DFT results

PBEsol gives Ta2AlC(11-20) surface in R3m (thickness t = 6.1 Å) a calculated band gap of 0.00 eV. When bulk Ta2AlC (211 MAX phase, P63/mmc) is measured, the band gap is 0 eV (a metal, no gap).

r2SCAN+D3(BJ) gives Br substituting for Se (site 3 of 5) in TiSn4S5Se5 in P3m1 (1 in 15) (remark: doubtful) a net spin moment of the cell of 0.479 μB and a largest spin moment on one atom of 0.070 μB.

r2SCAN predicts that a germanium dopant on a gallium site (GeGa) (site 2 of 3) in Y2Pt3PdGa4 in C222 (1/12 substitution) has a density of states within about 0.4 eV of the Fermi level of 0.482 states/eV per atom.

MACE-MPA-0 (machine-learned potential) gives ordered Hf0.5Zr0.5N in P-6m2 a lowest optical phonon at the zone centre (negative if imaginary) of 149.3 cm⁻¹.

PET-OMat-S (machine-learned potential) gives Y2Au3Si in Pmm2 a volume of 21.0 Å³ per atom.

r2SCAN predicts that neutral palladium on the ruthenium site (PdRu) in Zr4RuPd in P4/mmm (24-atom host supercell, chemical potentials taken from the elemental phases) has a defect formation energy of -0.11 eV.

HSEsol gives CrFe3Sb4(10-10) surface in P-3m1 (thickness t = 6.8 Å) a net moment of 1.51 μB per atom.

HSE06+D3 gives an aluminum dopant on an indium site (AlIn) (site 2 of 2) in 3R-InSe (7.14% Al-doped) a lattice constant a of 4.006 Å, a lattice constant c of 25.70 Å, a mean distance from the doped site to its 4 nearest neighbours of 2.496 Å and a change in volume per atom of -1.024 %.

r2SCAN gives the (10-11) surface of NiSnO3 in R-3 (8.6 Å film) a surface energy of 1.67 J/m².

r2SCAN predicts that a neutral Ti-on-Ru antisite in TiRuAl2 in F-43m (32-atom cell, from the pure elements) has a defect formation energy of 2.50 eV.

HSE06 gives AgSn2Sb(11-20) surface in R-3m (thickness t = 4.2 Å) a calculated band gap of 0.00 eV.

PBEsol predicts that the (11-20) surface of BaCuSb in P63/mmc (9.1 Å film) has an electron affinity of 2.75 eV.